Calculated properties

wurtzite gallium nitride, (V_Ga + Be_Ga) complex, charge -1, spin 3/2, about C1 symmetry, nucleus: Ga with 4 N at 1.93 to 1.96 Å, 1.93 Å from the atom with the most spin
functional: PBEsol on HSE06 geometries
remark: the isotropic part lacks core polarization
gallium-69 contact hyperfine constant: -36.2 MHz
⁶⁹Ga anisotropic hyperfine parameter b (A∥ = a + 2b): 0.60 MHz